| formula | space group | system | theory | vacuum work function [eV] |
|---|---|---|---|---|
| AlMg (10-10) | R-3m | 8.8 Å film | PBEsol | 3.83 |
| Fe2NiRu (110) | P4/mmm | 8.4 Å film | PBE | 4.77 |